First-principles data

Crystal & Space group & System & Theory & Remark & Result \\
\hline
Si$_{0.5}$Ge$_{0.5}$(100)-(2×1) surface, each dimer atom capped by one F & - & etch step F2(g) → F (on a further Ge) + F (on a further Si), with the surface's Ge-Si parted (the first reaction of F2 near the Si-Ge back bond of (*Ge)SiF3; once the site has reacted with 2 F2), at a site where one Ge atom starts bonded to Si at 2.36, Ge at 2.43, Ge at 2.44, Ge at 2.45 Å, 1.22 nm² cell & HSE06-D3(BJ)//r2SCAN+rVV10 & not checked against measurements; one random arrangement of the alloy & adsorption energy before reaction (negative if bound) -0.04 eV; reaction energy (from the separated reactants to the product) -7.36 eV \\
short-circuited Al/o-Hf$_{0.5}$Zr$_{0.5}$O$_2$/Al heterostructure (polar Pca2_1 phase, all layers (111)-oriented) & - & monodomain ordered-alloy ferroelectric 6 cation layers thick, fcc Al constrained to its in-plane lattice, abrupt interfaces, polarization with respect to Fm-3m fluorite & PBEsol with a finer k-mesh on r2SCAN+rVV10 geometries & the same calculation in HSE06 missed its lab check & electron barrier (interface that the polarization points away from) 0.79 eV; electron barrier (interface that the polarization points toward) 0.88 eV; hole barrier (interface that the polarization points away from) 3.23 eV; hole barrier (interface that the polarization points toward) 3.13 eV \\
Si$_2$Cl$_6$* dissociation to 2 SiCl$_3$* on the Si termination of Mo$_3$Si(110) & - & - & optB88-vdW//rev-vdW-DF2 & not checked against measurements & reaction energy (each species adsorbed separately) -2.00 eV \\
Ni + Pt system (two neutral atoms in free space) & - & different orbitals for different spins, lowest state found & scalar-relativistic MP2 & unlike r2SCAN's & net number of unpaired spins (1.1 Å apart) 0.00; net number of unpaired spins (1.2 Å apart) 0.00; net number of unpaired spins (1.3 Å apart) 0.00; net number of unpaired spins (1.4 Å apart) 0.00 \\
Pt5GaP & P4/mmm & r2SCAN structure & HSE & the lattice has imaginary phonons at 295 K in one or more functionals & mean Fermi velocity 8.23 ×10⁵ m/s \\
near-surface diffusion of C away from the bulk in Al/Ni-terminated NiAl(110) & - & 1.4 C atoms/nm², from the most stable subsurface site within 2.15 Å of the surface to the most stable surface site & BEEF-vdW on rescaled rev-vdW-DF2 geometries & not checked against measurements & overall barrier (without zero-point energy) 0.04 eV \\
otherwise Cl-covered Si(001)-2×1 & - & band of the Se-H stretch of SeH bonded to Si (one mode per cell) at the reacting site after the step H2Se(g) → SeH* + H* (at the two atoms of one dimer (bare Si and bare Si)), 2.4 nm² cell & GGA-PBEsol & not checked against measurements; the product may have lower forms; rough, from few k-points & infrared intensity (per cell, summed over both in-plane directions) 110 km/mol \\
MoF$_6$ adsorbed on OH-terminated amorphous InGaZnO$_4$ (6.9 OH nm⁻²) & - & associative (non-dissociative) adsorption at 0.86 nm⁻² & r2SCAN+rVV10 & one small patch, and a learned potential made the glass; the surface is metastable, as it has a lower form; at best metastable, as a reacted form is lower in r2SCAN+rVV10; a bond of the surface opens & shortest bond from adsorbate F to surface In 2.18 Å; shortest bond from adsorbate Mo to surface O 1.75 Å; shortest hydrogen bond (O-H···F, from the surface's H to the acceptor) 1.62 Å; largest change in Mo-F bond length on adsorption 0.260 Å \\
H_i at the asymmetric 70° GB (10 $\bar{6}$ $\bar{4}$ 1)/(8 $\bar{6}$ $\bar{2}$ $\bar{9}$), hcp Ru & - & site 14 of 112, sorted from most to least stable with an ML potential, 0.99 solute atoms nm⁻² & r2SCAN + Landauer transport & this method missed its lab check on pure metals' clean boundaries & specific resistance added to the clean boundary's 0.010 fΩ m²; specific resistance 0.769 fΩ m²; mean electron reflection probability (incident from the (10 -6 -4 1) grain) 51.9 %; mean electron reflection probability (incident from the (8 -6 -2 -9) grain) 57.7 %; Landauer conductance per area 0.7128 ×10¹⁵ S/m² \\
P42/nmc tetragonal ZrO$_2$, Gd on 6.25% of cation sites, compensating O vacancies on 1.56% of O sites & - & polar-phase (111) in-plane lattice, ε$_∥$ = -3%, this phase in its lowest-energy epitaxial orientation, single quasirandom Zr$_{30}$Gd$_2$O$_{63}$ supercell & HSE06 on r2SCAN+rVV10 geometries & the same calculation in r2SCAN+rVV10 missed its lab check; the tetragonal cell is distorted, and is tetragonal only on average & energy relative to the antipolar Pbca film -48.9 meV per formula unit \\
WO$_2$I on W(110) & - & - & detailed balance with unit sticking on RPBE//rev-vdW-DF2 & the same calculation in rev-vdW-DF2 missed its lab check on binding energies; some starts fell apart, so it may be short-lived & log10 of the desorption rate constant in s⁻¹ (200 °C) -21.1; log10 of the desorption rate constant in s⁻¹ (300 °C) -14.1; log10 of the desorption rate constant in s⁻¹ (400 °C) -9.3 \\
Cl + Ti system (two neutral atoms in free space) & - & different orbitals for different spins, lowest state found & scalar-relativistic r2SCAN & - & net number of unpaired spins (0.6 Å apart) 3; net number of unpaired spins (0.8 Å apart) 5; net number of unpaired spins (0.9 Å apart) 5; net number of unpaired spins (1 Å apart) 5; net number of unpaired spins (1.1 Å apart) 5; net number of unpaired spins (1.2 Å apart) 1 \\
amorphous 2:1:3 indium-gallium-zinc oxide & - & Zn atom (neighbours O at 1.91, 1.97 and 2.00 Å; nearest metal Zn at 2.86 Å; 2.16 Å from the defect) at an O vacancy (charge +1; the missing O was bonded to 1 In, 1 Ga and 2 Zn; nearest metals Ga at 1.8 Å, Zn at 2.2 Å, Zn at 2.3 Å, In at 2.5 Å and Zn at 3.5 Å) & LAK on r2SCAN geometries & a learned potential made the glass; this form is never the stable one in HSE06 & net s spin on the atom (in its PAW sphere) 0.004 electrons; net p spin on the atom (in its PAW sphere) 0.010 electrons; net d spin on the atom (in its PAW sphere) 0.009 electrons \\
wurtzite-structure GaN containing 12.5 at.% beryllium and 12.5 at.% hafnium relative to total cations & - & zero external stress, random alloy modelled by one Ga$_{36}$Be$_6$Hf$_6$N$_{48}$ SQS & r2SCAN+rVV10 & - & volume per cation site 22.56 Å³; c/a ratio 1.597; mean internal parameter u 0.3818 \\
amorphous 3:1:2 indium-gallium-zinc oxide & - & O atom (bonded to 3 In and 1 Zn; 3.39 Å from the defect) at an O vacancy (charge 0; the missing O was bonded to 1 In, 1 Ga and 2 Zn; nearest metals Ga at 1.7 Å, Zn at 1.8 Å, Zn at 1.9 Å, In at 2.6 Å and Ga at 3.3 Å) & LAK on r2SCAN geometries & such values missed their lab check; a learned potential made the glass & quadrupole coupling C_Q of ¹⁷O -2.29 MHz \\
clean copper (111) surface & - & reaction Ru(tmm)(CO)3 → Ru(tmm)(CO)2* + CO* (Ru(tmm)(CO)3 = tricarbonyl(trimethylenemethane)ruthenium) at a full inhibitor layer of ethanethiol (bound by EtSH → C2H5S* + ½ H2; 6.1 per nm²), at a gas pressure of 10 Pa, in a 1.48 nm² simulation cell & transition-state theory on rev-vdW-DF2//r2SCAN+rVV10 & not checked against measurements; a surface atom is drawn up, over an unknown barrier; no saddle was found; the product can fall back, so it assumes a further step that takes 1 s; the products lie above the transition state; with estimated vibrations & log10 of the net rate per site in s⁻¹, ignoring competing reactions (150 °C) -30.5; log10 of the net rate per site in s⁻¹, ignoring competing reactions (250 °C) -27.2; log10 of the net rate per site in s⁻¹, ignoring competing reactions (350 °C) -25.0 \\
Co(acac)2 adsorbed on Co/Si-terminated CoSi(100) & - & acac: acetylacetonate & r2SCAN+rVV10//rev-vdW-DF2 & the same calculation in rev-vdW-DF2 missed its lab check; may be bound too weakly, as this method favours another spin; the slab's lower magnetic state isn't used & adsorption energy (negative if bound) -2.81 eV; formation energy (against Co(s), CH4(g), H2O(g) and H2(g)) 9.56 eV \\
adsorbate-free Mo(110) & - & N atom (bonded to 2 C, and to Mo of the surface) of intact adsorbed 1,2,4-triazole, areal coverage of 0.89 per square nanometer & r2SCAN on r2SCAN+rVV10 geometries & - & Bader charge of N (ground state) -1.21 e; Bader charge of N (with the core hole, counting its charge) -1.19 e; adsorbate's gain of Bader electrons with the core hole (which overstates the charge transfer) 0.82 \\
second transition state in the aqueous cleavage of the Si-N bond of SiF3-NH2 (a cluster model of silicon nitride) by HF with H3O⁺ & - & 3 further explicit waters, etchant at 1 mol/L, its parts already together, associative path; at this point: Si-O forms & ωB97M-V/SMD//B3LYP-D4 & - & Si-N Wiberg bond order (bond to the leaving group) 0.48; intrinsic atomic orbital charge on the central Si 2.06 e; intrinsic atomic orbital charge on the leaving N -0.78 e; Si-O Wiberg bond order (forming bond) 0.05 \\
SiI$_2$ on (010)-oriented NiSi with a mixed Ni/Si terminating layer (crystal axes chosen so that b < a < c) & - & - & detailed balance with unit sticking on r2SCAN+rVV10//rev-vdW-DF2 & the same calculation in rev-vdW-DF2 missed its lab check on binding energies & log10 of the desorption rate constant in s⁻¹ (200 °C) -20.0; log10 of the desorption rate constant in s⁻¹ (300 °C) -13.5; log10 of the desorption rate constant in s⁻¹ (400 °C) -9.0 \\
gaseous GeH2 & - & name: germylene & ωB97M-V//ωB97X-D3(BJ) & not checked against measurements & adiabatic ionization energy (the cation is in loosely held pieces) 8.74 eV; vertical electron affinity 0.97 eV; adiabatic electron affinity 1.01 eV; anion vertical detachment energy 1.00 eV \\
amorphous indium-gallium oxide (1:1 In:Ga) & - & O atom (bonded to 3 In and 1 Ga at 1.91 to 2.44 Å), pristine, quenched model 1 & LAK on r2SCAN geometries & such values missed their lab check; a learned potential made the glass & quadrupole coupling C_Q of ¹⁷O -1.92 MHz \\
aqueous conversion of [Cd(CH2N5)(H2O)5]⁺ (distorted octahedral, singlet, ligand bound by 1 ring N) to [Cd(CH2N5)(H2O)4]⁺ (square pyramidal, singlet, ligand bound by 1 ring N) & - & balanced by liquid water; ligand, in any protonation state: 5-aminotetrazolate & r2SCAN-D4/SMD//B3LYP-D4 with no outer waters & not checked against measurements & standard Gibbs energy change at 25 °C 10.5 kJ/mol \\
the gas-phase dissociation Ti(SiMe3)Cl3⁺ (rearranged) → Ti(SiMe3)Cl2⁺ (rearranged) + Cl & - & - & ωB97M-V//ωB97X-D3(BJ) & not checked against measurements; a ground state's spin is unsure & dissociation energy at 0 K 4.19 eV \\
dissociative attachment of a free electron to RhH(CO)$_3$ (gas phase, products Rh(CO)$_3$⁻ and H) & - & - & PBE0-D3(BJ)//ωB97X-D3(BJ) & not checked against measurements & thermochemical threshold energy at 0 K 0.60 eV \\
MeCpH adsorbed on Al/Sc-terminated Al3Sc(111) & - & MeCpH: 1-methylcyclopentadiene & r2SCAN+rVV10//rev-vdW-DF2 & the same calculation in rev-vdW-DF2 missed its lab check & adsorption energy (negative if bound) -1.34 eV; formation energy (against CH4(g) and H2(g)) 5.97 eV \\
gas-phase formation of SiHCl$_3$ and SiCl(CH$_3$)$_3$ from SiCl$_4$ and SiH(CH$_3$)$_3$ via ligand exchange & - & - & ωB97M-V//ωB97X-D3(BJ) & - & Eckart tunneling factor at the highest transition state (100 °C) 1; Eckart tunneling factor at the highest transition state (200 °C) 1; Eckart tunneling factor at the highest transition state (300 °C) 1; Eckart tunneling factor at the highest transition state (400 °C) 1 \\
rock salt AlN with Lu on 8.33% of the cation sites & - & stress-free, one quasi-random Al44Lu4N48 cell & HSE06 on r2SCAN+rVV10 geometries & the same calculation in r2SCAN+rVV10 missed its lab check & energy relative to the wurtzite phase 305.6 meV per formula unit \\
SiC/IrAl(110) with mixed Al/Ir termination & - & - & optB88-vdW//rev-vdW-DF2 & the same calculation in rev-vdW-DF2 missed its lab check & formation energy (against CH4(g), SiH4(g) and H2(g)) 1.88 eV \\
WCl$_5$ adsorbed on monolayer MoS$_2$ (freestanding) & - & associative (non-dissociative) adsorption at 0.72 nm⁻² & r2SCAN+rVV10 & not checked against measurements & adsorption energy (negative if bound) -0.47 eV \\
free-standing (010) slab of monoclinic (P21/c) ZrO$_2$ with 4 cation layers & - & clean surface & r2SCAN+rVV10 & not checked against measurements; the film left that phase as it relaxed, and what it became depends on the search & excess energy per surface area (mean of both faces, relative to the crystal) 1.397 J/m²; energy relative to the bulk monoclinic (P21/c) phase 584.3 meV per cation; magnitude of the difference between its faces' vacuum levels 0.00 eV \\
Sc-doped wurtzite GaN with Sc on 33.3% of cation sites & - & (0001) layer under equibiaxial strain of +1%, one Ga$_{32}$Sc$_{16}$N$_{48}$ special quasi-random cell, domain-wall-free polarity inversion through the h-BN-like layered structure & GGA-PBEsol & not checked against measurements & switching barrier 247.2 meV per formula unit; energy of the reversed state relative to the start, with the dopants left in place 0.6 meV per formula unit \\